formula  symmetry  system  method  remark  result
zinc-blende CdTe  F-43m  interstitial Zn atom, in the growth that favours it most, with chemical potentials relative to the elements of -0.04 eV for Zn  r²SCAN+rVV10 with HSE06 band edges  a lower state may be missing; not checked against measurements  formation energy (charge +2, Fermi level at VBM) -0.52 eV; formation energy (charge +1, Fermi level at VBM) 0.65 eV; formation energy (charge 0, Fermi level at VBM) 1.81 eV; E_form (EF at midgap) 1.06 eV
O interstitial in amorphous In-Ga-O (In:Ga = 3:1)  -  mean over sites  HISS + transition-state theory with r²SCAN prefactors  a learned potential made the glass; not checked against measurements; it may sooner change its charge at most sites; a lower hop is often missed  log₁₀ of the minimum-barrier O–O bond-hopping rate to another pair of O (per s), charge 0, at 100 °C -10.7; log₁₀ of the minimum-barrier O–O bond-hopping rate to another pair of O (per s), charge 0, at 250 °C -3.8; log₁₀ of the minimum-barrier O–O bond-hopping rate to another pair of O (per s), charge 0, at 400 °C 0.0
a shorted capacitor of polar (Pca21) Hf0.5Zr0.5O2 (001) on Ti-ended TiN(111) and under Mo(110)  -  8 cation planes thick, ordered alloy, rock-salt TiN and bcc Mo strained to fit the film, abrupt single-domain model, polarization counted from cubic fluorite, polarized away from the top interface  r²SCAN+rVV10  the same calculation in HSE06 missed its lab check; the film became distorted at an interface  Φn (P pointing away from the interface) 1.49 eV; electron Schottky barrier height with polarization pointing toward the interface 0.38 eV; hole SBH at the interface on the tail side of the polarization vector 3.08 eV; Φp (P pointing toward the interface) 4.18 eV
Sn-substituted Pca2₁ ZrO2, 6.25% of cation sites  -  (111) film at -2% biaxial strain, one quasi-random Zr30Sn2O64 cell  r²SCAN+rVV10  -  density 6.274 g/cc; effective polar phonon frequency 320 1/cm
5-layer stack of InSe in AbbA CaaC BccB CaaC AbbA stacking  -  sites lettered from the bottom, anions in capitals  LDA  not checked against measurements  ⟨φ⟩_2 − ⟨φ⟩_1 (layer averages of the electrostatic potential at the atoms, numbered from the lowest layer) 35.2 mV; ⟨φ⟩_3 − ⟨φ⟩_2 (layer averages of the electrostatic potential at the atoms, numbered from the lowest layer) 18.5 mV; ⟨φ⟩_4 − ⟨φ⟩_3 (layer averages of the electrostatic potential at the atoms, numbered from the lowest layer) -18.5 mV; ⟨φ⟩_5 − ⟨φ⟩_4 (layer averages of the electrostatic potential at the atoms, numbered from the lowest layer) -35.2 mV
zinc-blende AsGa  F-43m  interstitial Pd atom, in the lowest form on its migration path  HSE  a rival form or path lies close; the same calculation in r2SCAN missed its lab check  relaxation volume in charge state 0 14.6 Å³
diamond cubic Si  -  substitutional Au complexed with an interstitial vanadium atom, charge +2, spin 1, about C2v symmetry, nucleus: V with 9 Si at 2.45 to 2.77 Å and 1 Au at 2.75 Å, part of the defect and with the most spin  r²SCAN on HSE06 geometries  -  net unpaired spin inside the atomic Voronoi polyhedron 1.953 electrons
hydroxylated monoclinic HfO2(-111) with 2.3 terminal and 2.3 bridging OH per nm²  -  ordered monolayer of the silanetriol C18H40O3Si (O-H* + R-Si(OH)3 → O-Si(OH)2R* + H2O, R = octadecyl), 2.29 molecules per nm², 1 per cell  optB88-vdW on rev-vdW-DF2 geometries  this kind of calculation missed its lab check; such changes were mostly too negative; the silanes aren't cross-linked; protons moved, so the layer isn't quite the equation's product; includes a rearrangement of the surface  coating-induced vacuum level shift without band bending -1.31 eV